Calculated properties

| Compound | Space group | Case | Functional | Result |
|---|---|---|---|---|
| Na₃H₂At | I4/mmm | ε_biax = -2% in the (001) plane | r²SCAN+rVV10 | ΔE vs. the undeformed cell 3.322 meV per atom; ⟨σ∥⟩ (tension positive) -1.362 GPa |
| Sc₅C₃N | P6₃mc | +1.5% [0001]/[11̄00] shear strain | PBEsol | ΔE vs. the undeformed cell -0.024 meV per atom; shear stress component 0.293 GPa |
| MgHgSn₂P₄ | I4̄ | -1.6% [001] uniaxial strain | PBEsol | ΔE vs. the undeformed cell 0.934 meV per atom; stress along the uniaxial loading direction (positive for tension) -0.735 GPa |
| NaY2AgSe4 | P2/m | -2% uniaxial strain along [010] | PBEsol | ΔE vs. the undeformed cell 2.478 meV per atom; stress along the uniaxial loading direction (positive for tension) -1.670 GPa |
| Be₅Pt | F4̄3m | +1.12% [001]/[110] shear strain | PBEsol | ΔE vs. the undeformed cell 0.564 meV per atom; shear stress component 1.844 GPa |
| MgSnBr6 | R-3 | +1.5% biaxial strain in the (0001) plane | r²SCAN | ΔE vs. the undeformed cell 1.488 meV per atom; ⟨σ∥⟩ (tension positive) 0.526 GPa |
| LuCuO₂ | R3̄m | ε_biax = +2% in the (101̄0) plane | PBEsol | ΔE vs. the undeformed cell 9.873 meV per atom; ⟨σ∥⟩ (tension positive) 5.409 GPa |
| BaCa₂P₂ | P3̄m1 | +1.5% [112̄0] uniaxial strain | SCAN | ΔE vs. the undeformed cell 1.404 meV per atom; stress along the uniaxial loading direction (positive for tension) 0.908 GPa |
| PdAl2 | Fm-3m | +2.25% shear strain between [110] and [001] | PET-MAD-S 1.6 (machine-learned potential) | ΔE vs. the undeformed cell 0.817 meV per atom; shear stress component 0.677 GPa |
| PtAg3 | Pm-3m | -1% biaxial strain in the (111) plane | EAM (force field) | ΔE vs. the undeformed cell 2.539 meV per atom; ⟨σ∥⟩ (tension positive) -2.635 GPa |
| MgZnO₂ | I4₁/amd | -0.8% [001] uniaxial strain | PET-MAD-S 1.6 (machine-learned potential) | ΔE vs. the undeformed cell 0.329 meV per atom; stress along the uniaxial loading direction (positive for tension) -1.436 GPa |
| LaLuY₂O₆ | Pm | -0.5% [100] uniaxial strain | r²SCAN | ΔE vs. the undeformed cell 0.135 meV per atom; stress along the uniaxial loading direction (positive for tension) -0.617 GPa |
| InSbS₃ | C2/m | ε_biax = +1% in the (100) plane | r²SCAN+D3(BJ) | ΔE vs. the undeformed cell 1.632 meV per atom; ⟨σ∥⟩ (tension positive) 1.061 GPa |
| 2H-ScCuO₂ | - | +2.25% [0001]/[112̄0] shear strain | PBEsol | ΔE vs. the undeformed cell 0.373 meV per atom; shear stress component 0.420 GPa |
| 3R-MoS2 | R3m | -1% uniaxial strain along [1-100] | LDA | ΔE vs. the undeformed cell 1.240 meV per atom; stress along the uniaxial loading direction (positive for tension) -2.365 GPa |
| YScGe₂O₇ | C2 | ε_biax = -0.8% in the (001) plane | r²SCAN+D3(BJ)-ATM | ΔE vs. the undeformed cell 1.045 meV per atom; ⟨σ∥⟩ (tension positive) -1.615 GPa |
| Sr₂Ag₂AsPO₈ | Amm2 | +1% [010] uniaxial strain | PBEsol | ΔE vs. the undeformed cell 0.436 meV per atom; stress along the uniaxial loading direction (positive for tension) 0.973 GPa |
| alpha-SnSe | Pnma | -0.8% [100] uniaxial strain | r²SCAN+rVV10 | ΔE vs. the undeformed cell 0.249 meV per atom; stress along the uniaxial loading direction (positive for tension) -0.368 GPa |
| Mg₃Cd₃Se₂Te₄ | P3m1 | ε_biax = +1% in the (0001) plane | LDA | ΔE vs. the undeformed cell 1.414 meV per atom; ⟨σ∥⟩ (tension positive) 0.707 GPa |
| InAlP₂ | P3m1 | ε_biax = -1.5% in the (0001) plane | PBEsol | ΔE vs. the undeformed cell 5.332 meV per atom; ⟨σ∥⟩ (tension positive) -2.526 GPa |
| Pb₂SeTe | P4/nmm | ε_biax = +1.6% in the (001) plane | PBEsol | ΔE vs. the undeformed cell 6.445 meV per atom; ⟨σ∥⟩ (tension positive) 1.988 GPa |
| rutile SnO₂ | P4₂/mnm | ε_biax = +2.4% in the (110) plane | PBEsol | ΔE vs. the undeformed cell 20.73 meV per atom; ⟨σ∥⟩ (tension positive) 10.78 GPa |
| tetragonal PbTiO₃ | P4mm | +1.5% [001]/[100] shear strain | PET-OMAD-S (machine-learned potential) | ΔE vs. the undeformed cell 0.487 meV per atom; shear stress component 0.819 GPa |
| As₂Se₃ | R3̄m | (0001) in-plane biaxial strain of +3.6%, no out-of-plane cell relaxation | LDA | ΔE vs. the undeformed cell 25.37 meV per atom; ⟨σ∥⟩ (tension positive) 4.912 GPa |
| SiO₂ | P6₃22 | uniaxial ε_[0001] = +2.4%, ε⊥ = 0 | AM05 | ΔE vs. the undeformed cell 6.390 meV per atom; stress along the uniaxial loading direction (positive for tension) 5.663 GPa |
| AlB2P2As | I-4m2 | +1.5% biaxial strain in the (100) plane | PBEsol | ΔE vs. the undeformed cell 6.172 meV per atom; ⟨σ∥⟩ (tension positive) 4.352 GPa |
| Mg₃Cd₃Se₅Te | P3m1 | -2.4% [0001] uniaxial strain | PBEsol | ΔE vs. the undeformed cell 2.427 meV per atom; stress along the uniaxial loading direction (positive for tension) -1.111 GPa |
| In₅As₃SO₂ | Pmm2 | uniaxial ε_[100] = +1.6%, ε⊥ = 0 | r²SCAN | ΔE vs. the undeformed cell 2.044 meV per atom; stress along the uniaxial loading direction (positive for tension) 1.540 GPa |
| Sc₂InAlN₄ | R3̄m | ε_biax = +0.75% in the (0001) plane | PET-OMAD-S (machine-learned potential) | ΔE vs. the undeformed cell 1.720 meV per atom; ⟨σ∥⟩ (tension positive) 3.356 GPa |
| Zn₄SSe₃ | I4̄2m | +2% [001] uniaxial strain | r²SCAN+rVV10+SOC | ΔE vs. the undeformed cell 1.437 meV per atom; stress along the uniaxial loading direction (positive for tension) 1.091 GPa |
| 1T-SnSe2 | P-3m1 | +4.5% shear strain between [11-20] and [1-100] | r²SCAN+D3(BJ) | ΔE vs. the undeformed cell 6.794 meV per atom; shear stress component 1.840 GPa |
| CaIn₂SnO₆ | R3 | (101̄0) in-plane biaxial strain of +1.5%, no out-of-plane cell relaxation | LDA | ΔE vs. the undeformed cell 5.898 meV per atom; ⟨σ∥⟩ (tension positive) 4.741 GPa |